| crystal | space group | case | theory | remark | result |
|---|---|---|---|---|---|
| Bi1 Li2 Se6 Ta1 | R-3 | - | PET-OMat-S (machine-learned potential) | without LO-TO splitting | highest zone-center phonon frequency 290 cm⁻¹ |
| La1 Mn2 N1 Si2 | Cmmm | - | PBEsol+DMFT | - | largest lasting moment of a d shell in the paramagnet 2.007 μB; largest instantaneous moment of a d shell 2.603 μB |
| Pd3Sn4 | R-3m | - | PET-MAD-S 1.6 (machine-learned potential) | - | formation energy -0.40 eV per atom |
| C3 Hf2 Ti2 | C2/m | - | MACE-MPA-0 (machine-learned potential) | - | shear modulus (Hill average) 131.3 GPa; Young's modulus (Hill average) 323.0 GPa; Poisson's ratio (Hill average) 0.230; longitudinal speed of sound in a polycrystal 6.486 km/s; transverse speed of sound in a polycrystal 3.839 km/s; elastic Debye temperature 538.2 K |
| C5 Cr1 Hf1 Ti3 | R3m | (0001) biaxial strain, ε = -0.75% | r2SCAN meta-GGA | - | strain normal to the (0001) plane 0.475 % |
| Ni3 V2 Zn1 | P4/mmm | - | DFT (PBEsol) | - | density of states within about 0.4 eV of the Fermi level 0.790 states/eV per atom |
| Mo4CuPt2Ni | Amm2 | - | TM | - | calculated band gap 0.00 eV |
| Al6 Sc1 Y2 Zn6 | Fmmm | - | DFT (PBEsol) | - | volume 17.5 Å³ per atom |
| AcCd2BiO6 | R3 | R3 order with 40% unlike pairs | MACE-MPA-0 (machine-learned potential) | - | energy relative to the R3 order with 71% unlike pairs 34.97 meV/atom |
| CmPt2 | Fd-3m | uniaxial [111] strain of -1% | DFT (PBEsol) | - | lattice constant a 7.618 Å; density 19.15 g/cm³; mean distance to the nearest neighbour 2.834 Å; shortest distance from Pt to its first shell of neighbours 2.682 Å; longest distance from Pt to its first shell of neighbours 2.705 Å; mean transverse strain 0.277 % |
| Ag4 Bi3 Cd4 Sb1 | I4mm | - | DFT (PBEsol) | - | bulk modulus 65 GPa |
| Hf5 N8 Sc2 Zr1 | I4/mmm | -3% biaxial strain parallel to (110), zero out-of-plane strain | r2SCAN meta-GGA | - | density of states within about 0.4 eV of the Fermi level 0.262 states/eV per atom; energy relative to the unstrained cell 50.77 meV/atom; mean in-plane stress, positive in tension -25.27 GPa |
| Be1 Li2 Si1 Te4 | P1 | (001) biaxial strain, ε = +3% | PBEsol+D3 | doubtful | hole mass (harmonic mean over directions) 0.636 m_e |
| hcp argon | P6_3/mmc | - | PET-MAD-S 1.6+D3(BJ) (machine-learned potential) | - | volume 37.0 Å³ per atom |
| C30H18 | P2_1/c | under 6 GPa pressure | r2SCAN+D3(BJ) | - | mean electron effective mass 1.33 electron masses |
| C5FeO5 | C2/c | +2.4% biaxial strain in the (100) plane | HSE06+D3 | - | mean electron effective mass 3.72 electron masses |
| Ge4 Ni2 Ti1 Zr1 | P4mm | - | SevenNet-l3i5 (machine-learned potential) | - | elastic constant C44 60.22 GPa; Poisson's ratio (Hill average) 0.310; longitudinal speed of sound in a polycrystal 5.165 km/s; transverse speed of sound in a polycrystal 2.712 km/s; elastic Debye temperature 364.2 K |
| Co2 Fe5 Ni1 | I4/mmm | +2% biaxial strain parallel to (001), zero out-of-plane strain | r2SCAN meta-GGA | doubtful | energy relative to the unstrained cell 10.95 meV/atom |
| Be1 Cd3 S4 | I-42m | uniaxial [110] strain of +1% | HSE06 hybrid DFT | - | calculated band gap 2.70 eV |
| Fe1 Ti2 | I4/mmm | (110) biaxial strain, ε = +0.5% | EAM (force field) | doubtful: it relaxed to a cell whose proportions differ from the given one's by over 8% | energy relative to the unstrained cell 0.585 meV/atom; mean in-plane stress, positive in tension 1.226 GPa |
| Cd2 Cl12 Ir2 K1 Rb1 | C2 | uniaxial [100] strain of +2% | r2SCANh | - | calculated smallest direct gap 3.488 eV |
| CuSn2Bi | P21/m | - | PET-OMat-S (machine-learned potential) | doubtful | formation energy 0.09 eV per atom |
| Fe3 Mn1 Se4 | P-42m | - | HSE06 hybrid DFT | - | net magnetic moment 0.12 μB per atom |
| Al1 K1 Mg2 Te4 | I-42m | - | GW (G₀W₀@r2SCAN) | - | calculated smallest direct gap 3.259 eV |
| Ni1 Rh5 | Cmmm | at the lattice parameters of Rh5Pt | BEEF-vdW | - | calculated band gap 0.00 eV |
| Al3 Zn3 Zr2 | Pmmm | (100) biaxial strain, ε = +1.5% | r2SCAN meta-GGA | - | density of states within about 0.2 eV of the Fermi level 0.287 states/eV per atom; energy relative to the unstrained cell 5.076 meV/atom; mean in-plane stress, positive in tension 3.286 GPa |
| As3 P1 Rh4 V4 | Pm | - | PET-OMat-S (machine-learned potential) | without LO-TO splitting | highest zone-center phonon frequency 391 cm⁻¹ |
| Cl6 Hf2 Li1 | P-31m | under 2 GPa pressure | HSE06 hybrid DFT | - | volume 20.8 Å³ per atom |
| Au1 Cu5 Ge2 Mg8 | C2/m | under 4 GPa pressure | SevenNet-0 (machine-learned potential) | - | volume 16.0 Å³ per atom |
| As1 Ga4 N1 P2 | Cm | uniaxial ε_[001] = +3%, ε⊥ = 0 | r2SCAN meta-GGA | - | mean distance to the nearest neighbour 2.197 Å; shortest distance from N to its first shell of neighbours 1.986 Å; longest distance from N to its first shell of neighbours 2.154 Å |
| Br3 I1 | P-1 | under 3 GPa pressure | rev-vdW-DF2 | doubtful | mean electron effective mass 0.22 electron masses |
| C1 Ho2 N2 O2 | P-3m1 | - | DFT (PBEsol) | - | formation energy -2.13 eV per atom |